{"formula": "CrRu₅", "sg": "Amm2", "xc": "DFT-r2SCAN", "magnetic moment [μB per atom]": 0.00}
{"formula": "V₂CS", "sg": "R-3m", "xc": "DFT-r2SCAN", "magnetic moment [μB per atom]": 0.00}
{"formula": "Co₄GaAl₃", "sg": "Pmmm", "xc": "DFT-r2SCAN", "magnetic moment [μB per atom]": 0.00}
{"formula": "C₁₆H₃₈Cl₂CuN₆O₈", "sg": "P-1", "xc": "r2SCAN+rVV10", "magnetic moment [μB per atom]": 0.01}
{"formula": "Rb₄CoBr₆", "sg": "Cc", "xc": "r2SCAN+U+rVV10", "magnetic moment [μB per atom]": 0.00}
{"formula": "Ag₃PuF₈", "sg": "C2/m", "xc": "DFT-r2SCAN", "magnetic moment [μB per atom]": 0.00}
{"formula": "Ag₆UF₁₂", "sg": "R-3", "xc": "DFT-r2SCAN", "magnetic moment [μB per atom]": 0.11}
{"formula": "Cu₂CoBr₄", "sg": "I-42m", "xc": "r2SCAN+U+rVV10", "magnetic moment [μB per atom]": 0.00}
{"formula": "Tl2CuF8", "sg": "C2/m", "xc": "r2SCAN+U", "magnetic moment [μB per atom]": 0.00}
{"formula": "Li₆Gd₂UN₆", "sg": "P-31m", "xc": "DFT-r2SCAN", "magnetic moment [μB per atom]": 0.00}
{"formula": "Zr₃Mn₂Ni₄", "sg": "P-1", "xc": "DFT-r2SCAN", "magnetic moment [μB per atom]": 0.58}
{"formula": "Rb₂NaCeBr₆", "sg": "P2₁/c", "xc": "r2SCAN+U", "magnetic moment [μB per atom]": 0.10}
{"formula": "RbTlAgF6", "sg": "C2", "xc": "DFT-r2SCAN", "magnetic moment [μB per atom]": 0.11}
{"formula": "Ag₂HgAuI₆", "sg": "P1", "xc": "r2SCAN+rVV10", "magnetic moment [μB per atom]": 0.00}
{"formula": "LaFe5As3", "sg": "Cmcm", "xc": "DFT-r2SCAN", "magnetic moment [μB per atom]": 1.49}
{"formula": "TiTa₂Te₆", "sg": "C2/m", "xc": "r2SCAN+rVV10", "magnetic moment [μB per atom]": 0.00}